Calculated properties

crystal & symmetry & functional & result \\
\hline
Au3 Sr1 Zn2 & Cmcm & r2SCAN & average Sr Bader charge 1.48 e; average Au Bader charge -0.77 e; average Zn Bader charge 0.41 e \\
Mg1 Pt1 Zr1 & Pnma & r2SCAN & average Mg Bader charge 1.53 e; average Zr Bader charge 1.54 e; average Pt Bader charge -3.07 e \\
Al4 Cu3 La2 Pd1 & P-4m2 & r2SCAN & average La Bader charge 1.49 e; average Pd Bader charge -1.91 e; average Cu Bader charge -1.70 e; average Al Bader charge 1.00 e \\
Ni6 P1 Y12 & Im-3 & r2SCAN & average Ni Bader charge -1.90 e; average P Bader charge -2.10 e \\
K3 Sb1 Te3 & P213 & r2SCAN+rVV10 & average K Bader charge 0.79 e; average Sb Bader charge 0.46 e; average Te Bader charge -0.95 e \\
Ca5 F2 N4 Ta1 & Amm2 & r2SCAN & average Ca Bader charge 1.45 e; average Ta Bader charge 2.36 e; average N Bader charge -1.86 e \\
Ir2 La1 Nb2 & I4/mmm & r2SCAN & average La Bader charge 1.50 e; average Nb Bader charge 1.13 e; average Ir Bader charge -1.88 e \\
Ca2 Pd4 Sb3 Sn1 & P-4m2 & r2SCAN & average Ca Bader charge 1.46 e; average Pd Bader charge -0.73 e; average Sn Bader charge 0.31 e; average Sb Bader charge -0.10 e \\
hydrohalite (NaCl·2H2O) & - & r2SCAN+rVV10 & average Na Bader charge 0.89 e; average O Bader charge -1.25 e; average H Bader charge 0.60 e; average Cl Bader charge -0.79 e \\
Ba4RhAu & C2/c & r2SCAN+rVV10 & average Ba Bader charge 0.81 e; average Rh Bader charge -1.81 e; average Au Bader charge -1.42 e \\
C2 S1 Sn1 Y4 & P-6m2 & r2SCAN & average Y Bader charge 1.80 e; average Sn Bader charge -1.15 e; average C Bader charge -2.30 e; average S Bader charge -1.46 e \\
Au3 Ba3 P2 & Cmcm & r2SCAN+rVV10 & average Ba Bader charge 1.36 e; average Au Bader charge -0.74 e; average P Bader charge -0.93 e \\